Crystal	Theory	Remark	Migration energy of the Si–vacancy pair on W sites along [001] [eV]
Si diffusion along the Σ17 (530)[001] symmetric tilt grain boundary in bcc W	r2SCAN	this method missed its lab check; may depend on the cell's width	1.97